DFT results

TASK on r²SCAN geometries gives In2O3 (Ia-3) with Ta on 1.56% of the In sites (4.8×10²⁰ cm⁻³) (periodic array of neutral dopants, site beside 6 O, at the undoped r2SCAN lattice, site symmetry 2, no spin-orbit coupling) (remark: not checked against measurements; another form is close in energy, and other methods may prefer it) a mean energy of the lowest Ta d level in the conduction band above the valence band edge of 4.66 eV, a lowest Ta d level in the CB, bottom relative to E_VBM of 4.51 eV, a top of the lowest Ta d level in the conduction band above the valence band edge of 4.98 eV, an occupation of the first Ta d level within the conduction band of 0.0 % and a share on Ta of the lowest Ta d level in the conduction band of 46 %.